Task: estimate the r2SCAN result for tetragonal PtTi<sub>15</sub>O<sub>32</sub> [P-4m2].
Answer: theoretical density 4.30 g/cm³, decomposition energy (negative if stable) 24 meV per atom and cohesive energy per atom 6.61 eV/atom